{"compound": "TaZr3CN3", "space_group": "Pmm2, No. 25", "system": "on the lattice of HfZr3CN3", "method": "MS1", "remark": "doubtful: the k-mesh, or the interpolation on it, may be too coarse", "DOS near EF (about ±0.2 eV) [states/eV per atom]": 0.328}
{"compound": "intermetallic MoRh", "space_group": "P4/mmm, No. 123", "method": "LDA (VWN)", "DOS near EF (about ±0.2 eV) [states/eV per atom]": 0.528, "avg. Fermi velocity vF [10⁵ m/s]": 7.176}
{"compound": "WMoAl2", "space_group": "Cmmm", "method": "MS2", "DOS near EF (about ±0.2 eV) [states/eV per atom]": 0.572, "avg. Fermi velocity vF [10⁵ m/s]": 6.902}
{"compound": "Ir2Te", "space_group": "P63/mmc", "method": "GGA-PBEsol", "DOS near EF (about ±0.2 eV) [states/eV per atom]": 0.979, "shear modulus (VRH average) [GPa]": 61.71, "polycrystalline Young's modulus (Hill) [GPa]": 168.4, "elastic stiffness c11 [GPa]": 283.1, "elastic stiffness c12 [GPa]": 179.8, "elastic stiffness c13 [GPa]": 165.4}
{"compound": "strontium silver phosphide (SrAgP)", "space_group": "P-6m2, No. 187", "method": "HSE06 hybrid DFT", "DOS near EF (about ±0.2 eV) [states/eV per atom]": 0.047}
{"compound": "zirconium molybdenum sulfide (ZrMoS4)", "space_group": "Pm, No. 6", "method": "HSE06+D3(BJ)", "DOS near EF (about ±0.2 eV) [states/eV per atom]": 0.184}
{"compound": "CuAl2-type Zr2Ni", "system": "+2.25% uniaxial strain along [110], other dimensions held", "method": "v2-sregTM", "DOS near EF (about ±0.2 eV) [states/eV per atom]": 1.077}
{"compound": "TaSiBi", "space_group": "P4/nmm, No. 129", "method": "DFT-LDA", "remark": "doubtful", "DOS near EF (about ±0.2 eV) [states/eV per atom]": 0.287}
{"compound": "intermetallic RuRh3Ga4", "space_group": "P4/mmm, No. 123", "method": "GGA-PBEsol", "DOS near EF (about ±0.2 eV) [states/eV per atom]": 0.263, "shear modulus (VRH average) [GPa]": 90.41, "polycrystalline Young's modulus (Hill) [GPa]": 238.0, "elastic stiffness c11 [GPa]": 331.1, "elastic stiffness c12 [GPa]": 162.2, "elastic stiffness c13 [GPa]": 152.8}
{"compound": "intermetallic Mg3Sr", "space_group": "Fm-3m, No. 225", "method": "r²SCAN-L", "DOS near EF (about ±0.2 eV) [states/eV per atom]": 0.633, "avg. Fermi velocity vF [10⁵ m/s]": 5.346}
{"compound": "calcium copper manganese germanide (CaCuMnGe2)", "space_group": "I-4m2, No. 119", "method": "r2SCAN meta-GGA", "DOS near EF (about ±0.2 eV) [states/eV per atom]": 0.274, "spin polarization near the Fermi level [%]": 22.06, "max. atomic spin moment ms [Bohr magnetons]": 3.814}
{"compound": "zirconium(IV) selenide", "space_group": "R-3m, No. 166", "system": "on the lattice of ZrS2", "method": "HSE06+D3(BJ)", "DOS near EF (about ±0.2 eV) [states/eV per atom]": 0.056}
{"compound": "Eu2Cu2SiGe", "space_group": "P-6m2, No. 187", "system": "on the lattice of Ca2Cu2SiGe", "method": "HSE06 hybrid DFT", "remark": "doubtful: it relaxed to a cell whose proportions differ from the given one's by over 8%", "DOS near EF (about ±0.2 eV) [states/eV per atom]": 0.532, "spin polarization near the Fermi level [%]": 17.15, "max. atomic spin moment ms [Bohr magnetons]": 6.889}
{"compound": "titanium niobium selenide (TiNbSe4)", "space_group": "P2/m, No. 10", "system": "+2% biaxial strain in the (001) plane, other dimensions held", "method": "GFN1-xTB (tight binding)", "remark": "doubtful: it relaxed to a cell whose proportions differ from the given one's by over 8%", "DOS near EF (about ±0.2 eV) [states/eV per atom]": 1.445, "strain-induced change in total energy [meV/atom]": 4.467, "average in-plane stress (σxx + σyy)/2 (tensile > 0) [GPa]": 1.730}
{"compound": "intermetallic Y3Ru2In", "space_group": "P4/mmm, No. 123", "system": "+2% biaxial strain in the (110) plane, other dimensions held", "method": "r2SCAN meta-GGA", "DOS near EF (about ±0.2 eV) [states/eV per atom]": 0.519, "strain-induced change in total energy [meV/atom]": 9.989, "average in-plane stress (σxx + σyy)/2 (tensile > 0) [GPa]": 3.459}
{"compound": "calcium iron oxide (Ca3Fe2O5)", "space_group": "Immm, No. 71", "method": "r²SCAN-L", "DOS near EF (about ±0.2 eV) [states/eV per atom]": 0.416, "spin polarization near the Fermi level [%]": -51.96, "max. atomic spin moment ms [Bohr magnetons]": 2.964}